Simulation summary

CaAg2Ga2 (space group I4/mmm, no. 139) / r2SCAN / L* (CIELAB colour): 86 / CIE a*: -2 / b*: 9 / metric chroma C*ab: 9